Calculated properties

crystal	system	functional	remark	result
SiO$_2$ on a 4H-SiC(1$\bar{1}$00) substrate	O atom (bonded to 1 C at 1.47 Å and 1 Si at 1.65 Å with an angle of 128°; 5.0 Å from the defect's centre; 1.2 Å into the amorphous SiO2 from the interface) at an O vacancy (charge 0; 0.3 Å into the amorphous SiO2 from the interface) in a stack	r2SCAN ΔSCF on HSE06 geometries	atoms' shifts narrowly missed their lab check; one small model of the interface	O 1s core-level shift relative to the same atom in the defect-free structure 0.03 eV
oxidative addition Rh(CH$_2$CHCH$_2$)(CO)$_2$(g) + SiH$_4$(g) → RhH(CH$_2$CHCH$_2$)(SiH$_3$)(CO)$_2$(g)	-	ωB97M-V//ωB97X-D3(BJ)	this method missed its lab check on activation energies; a lower saddle may exist; part of the path wasn't followed, so the barrier may be higher	singlet TS enthalpy at 298 K with respect to the isolated reactants 7.2 kJ/mol
bare monoclinic ZrO2(-111)	reaction SiH(NMe2)3 → SiH(NMe2)2* + NMe2* (dissociative adsorption), 1.33 nm² cell	r2SCAN+rVV10	-	top of the slab's occupied states referenced to vacuum before the step -6.88 eV; lowest unoccupied eigenvalue of the slab prior to the step (E$_{vac}$ = 0) -2.72 eV; change in the cell's outward dipole with the products adsorbed, from the surface before the step 0.52 e Å
pristine α-Al$_2$O$_3$(0001)	N atom (in C6H18N3Zr; bonded to 2 C and Zr) of reacted ZrCp(NMe2)3 (split into C6H18N3Zr (on Al and O) and C5H5 (on Al)), coverage 0.73 × 10¹⁴ cm⁻²	r2SCAN ΔSCF on r2SCAN+rVV10 geometries	not checked against measurements; other products may be lower	shift in N 1s binding energy from N bonded to 2 C and Zr in gas-phase ZrCp(NMe2)3 (mean over 3 atoms) 0.15 eV; initial-state part of the N 1s shift (relative to N bonded to 2 C and Zr in gaseous ZrCp(NMe2)3, a mean over 3 such atoms) 0.96 eV; final-state (screening) part of the N 1s shift (relative to N bonded to 2 C and Zr in gaseous ZrCp(NMe2)3, a mean over 3 such atoms) -0.81 eV
amorphous In-Zn-O with In:Zn = 1:5	O atom (bonded to 4 Zn; 3.22 Å from the defect) at an O vacancy holding one H (charge +1; as H on metal; the missing O was bonded to 4 Zn; nearest metals Zn at 1.9 Å, Zn at 2.0 Å, Zn at 2.1 Å, Zn at 2.1 Å and Zn at 3.5 Å)	HSE06 on r2SCAN geometries	such values missed their lab check; a learned potential made the glass	¹⁷O quadrupolar coupling constant C_Q 1.39 MHz
Ir(acac)(CO)$_2$(a) → Ir(CO)$_2$(a) + acac(a) on Al-covered Ir(211), 4.4 Al per nm²	1.82 nm² cell, acac: acetylacetonate	harmonic transition-state theory on rev-vdW-DF2	this method missed its lab check on clean surfaces' barriers; an adsorbed state may be short-lived; no saddle, as the path falls straight to the products; may be too fast, as any rise to the separated fragments isn't counted	log10 k$_{fwd}$ (s⁻¹) at 200 °C 10.9; log10 k$_{fwd}$ (s⁻¹) at 300 °C 11.0; log10 k$_{fwd}$ (s⁻¹) at 400 °C 11.0
(01$\bar{1}$2) surface of α-AlF$_3$ at its hexacoordinate site	reaction Al(tfac)3* → Al vacancy + Al(tfac)3(g) (tfac = trifluoroacetylacetonate) at a top Al atom (originally bonded to 6 F), periodic surface cell, 1.92 nm² in area	HSE06-D3(BJ)//r2SCAN+rVV10	not checked against measurements; a state may be metastable	energy to desorb the etch product 3.32 eV
Zn3 cluster adsorbed on clean GaAs(110)	minimum-energy configuration found, non-reacted with the surface	DFT-PBEsol	the same calculation in r2SCAN+rVV10 missed its lab check; may include a change of the surface itself	energy released per atom when isolated adatoms aggregate into the cluster (positive if exothermic) 0.07 eV; E$_{detach}$ (one atom to an isolated adatom) 0.29 eV; energy per atom relative to the bulk metal 0.55 eV; E$_{bind}$ per atom, free-atom reference (positive = stable) 1.04 eV